GGA-PBEsol predicts that orthorhombic lanthanum lutetium oxide has a unit cell dimension a of 5.974 Å, a b lattice parameter of 8.315 Å, a unit cell dimension c of 5.778 Å, a density of 8.374 g/cm^3, a mean nearest-neighbour (NN) spacing of 2.226 Å and a smallest first-neighbour distance of lutetium of 2.188 Å.
GGA-PBEsol gives W3MoO12 [P4mm] (at 16 GPa) a unit cell dimension a of 7.336 Å, a unit cell dimension c of 3.817 Å, a density of 6.786 g/cm^3, a mean nearest-neighbour (NN) spacing of 1.791 Å, a first-shell Mo bond distance (max.) of 1.852 Å and a (V − V0)/V0 of -7.641 %.